DFT results

compound	space group	system	method	C-S distance (in the most stable configuration found) [Å]
copper	Fm-3m	interstitial carbon atom paired with a substitutional sulfur atom on the copper site, 108-atom host supercell	DFT (r2SCAN)	3.43